DFT results

PtCoAl in P6₃/mmc by EAM (force field) -> θD from elastic constants 196.3 K
TiGe₂ in P6₂22 by DFT (r2SCAN) -> lattice parameter along the a axis 4.919 angstrom, c-axis lattice parameter 6.783 angstrom, D_calc 6.770 g/cm3, average nearest-neighbour interatomic distance 2.668 angstrom [observed: TiGe2 (TiSi2 type, Fddd): density = 6.69 g/cm³ (X-ray)]
Ti2AlN in P63/mmc, +0.75% biaxial strain in the (11-20) plane by MACE-MPA-0 (machine-learned potential) -> average volume per atom 13 Å³/atom
RuRh₂CoAl₄ in R3̄m by GAM -> average volume per atom 13 Å³/atom
ZrTaSnS₆ in Cm by HSE06+D3(BJ) (remark: doubtful: it includes the strain energy of another functional's geometry) -> enthalpy of formation -1.2 eV per atom
V₁₅Cr in Cmmm by DFT (r2SCAN) -> lattice parameter along the a axis 5.948 angstrom, unit-cell parameter b 8.421 angstrom, c-axis lattice parameter 8.398 angstrom, D_calc 6.444 g/cm3, average nearest-neighbour interatomic distance 2.547 angstrom
CsBrF2 in R-3m by PET-MAD-S 1.6 (machine-learned potential) (remark: without LO-TO splitting) -> highest Γ-point phonon frequency 472 cm^-1
UAgSb₂ in P4/nmm by BEEF-vdW -> magnetic moment per atom 0.6 μB/atom
Mn₂CuGa in P4/mmm by PET-OMat-S (machine-learned potential) -> c44 94.18 GPa, Voigt-Reuss-Hill Poisson ratio ν_VRH 0.249, longitudinal sound speed in the polycrystalline material 4.950 km s⁻¹, vt (polycrystal) 2.862 km s⁻¹, θD from elastic constants 401.4 K
Sc₂Zr₃N₄ in P3̄m1 by vdW-DF3-opt1 -> enthalpy of formation -1.9 eV per atom
Nb7Co in Im-3m by HISS -> density of states within about 0.2 eV of the Fermi energy 0.756 states/eV per atom, spin polarization P close to the Fermi level -35.02 %, largest single-site spin moment (m_max) 1.855 μB
NbSi₇C₈ in P3m1 by DFT (r2SCAN) -> enthalpy of formation -0.3 eV per atom
BiOI, isolated sheet by HSE06@PBE -> VBM depth below vacuum 6.8 eV
As₂SSe₂ in R3̄m, P = 2 GPa by PBEsol+D3(BJ) -> average volume per atom 20 Å³/atom
Ni2CoAl3 in P4/mmm by SCAN+rVV10 -> enthalpy of formation -0.7 eV per atom
Ba₂SrLu₄O₉ in R32, P = 10 GPa by DFT (r2SCAN) -> hole effective mass mh* harmonically averaged over directions 1.074 mₑ
CuCdHgGaTe₄ in I4̄ by PET-OMAD-S (machine-learned potential) -> GH 16.81 GPa, Young's modulus (Voigt–Reuss–Hill average) 45.02 GPa, c11 59.16 GPa, c12 38.48 GPa, c13 40.41 GPa, c33 62.05 GPa
ReTe₂Cl₁₂ in P1̄ by rev-vdW-DF2 -> largest single-site spin moment (m_max) 2.189 μB
MnMoO₄ in C2/c by rVV10 (remark: not the ground state) -> GH 30.71 GPa, Young's modulus (Voigt–Reuss–Hill average) 78.75 GPa, largest single-site spin moment (m_max) 4.089 μB, Voigt-Reuss-Hill Poisson ratio ν_VRH 0.282
C7H5P in Pc, on the lattice of C7H5As by r2SCAN+D3(BJ) -> calculated minimum direct band gap 3.406 eV
Cd2Mg2SSe3 in P3m1 by DFT (PBEsol) -> average volume per atom 26 Å³/atom
PbSiC₂ in Pmm2, P = 1.5 GPa by DFT-LDA (remark: doubtful) -> average band velocity magnitude at EF 6.881 10⁵ m/s
ZrHfSnS₆ in P3m1 by rev-vdW-DF2 -> GH 24.71 GPa, Young's modulus (Voigt–Reuss–Hill average) 60.56 GPa, c11 134.3 GPa, c12 28.75 GPa, c13 9.79 GPa
LaMnSbO₆ in P312, P = 6 GPa by PBEsol+SOC -> magnetic moment per atom 0.3 μB/atom